Computed values

Compound, Space group, Theory, Bulk modulus [GPa]
Hf3ZrO, Pm-3m, DFT-r2SCAN, 144
ZrRu3Si2, P6/mmm, DFT-HSE06, 235
TaNbPdNi, P4mm, PET-OMat-S (machine-learned potential), 188
SrIrZn2, "R3m, no. 160", PET-OMat-S (machine-learned potential), 53
SrCdIn, "C2/m, no. 12", PET-OMat-S (machine-learned potential), 33
ZnRh2, "Fd-3m, no. 227", DFT-PBEsol, 191
W7Ir, "Pm-3, no. 200", PET-MAD-S 1.6 (machine-learned potential), 257
LaZnGa3, "I4mm, no. 107", DFT-PBEsol, 79
GaAl7P8, "P3m1, no. 156", DFT-PBEsol, 87
Zr4Ru, I4/m, PET-MAD-S 1.6 (machine-learned potential), 92
AlScGe2O7, "C2, no. 5", DFT-PBEsol, 153
GdSnO, "P4/nmm, no. 129", DFT-r2SCAN, 75
Ti3MoAl2, "P4/mmm, no. 123", DFT-PBEsol, 134
Sc5Co4Cu, "P4/mmm, no. 123", DFT-PBEsol, 122
Al3N2P, P3m1, HISS, 155
NbMo7C4, "P3m1, no. 156", DFT-PBEsol, 283
V2TaC2, "C2/c, no. 15", DFT-PBEsol, 242
FrCsTiCl6, "F-43m, no. 216", PET-MAD-S 1.6+D3(BJ) (machine-learned potential), 19
TiTaNbIr, "F-43m, no. 216", DFT-PBEsol, 228
Mo3SSe4Te, "Cm, no. 8", PET-OMat-S+D3(BJ) (machine-learned potential), 52
Ge7S5Se2, "R-3m, no. 166", DFT-PBEsol, 70
Zr2VCN, C2, MACE-MPA-0 (machine-learned potential), 188
LaInCu2O4, "P-3m1, no. 164", SevenNet-l3i5+D3(BJ) (machine-learned potential), 109
Si3CO8, "P1, no. 1", DFT-PBEsol, 58
BaSrSn2N4, "I-4, no. 82", PBEsol+D3(BJ)-ATM, 94
Ta3W5, Im-3m, DFT-r2SCAN, 275
CaBeSbH, "P3m1, no. 156", PET-OMat-S (machine-learned potential), 53
MgZnBe2Se4, "I-4, no. 82", DFT-PBEsol, 66
ScInS2, "R-3m, no. 166", MACE-MPA-0 (machine-learned potential), 38
InGa2Al3Sb6, "Pmm2, no. 25", PET-OMAD-S (machine-learned potential), 49
Y3PS2, "Immm, no. 71", DFT-PBEsol, 99
Pd2FeAu, "P4/mmm, no. 123", PET-OMat-S (machine-learned potential), 141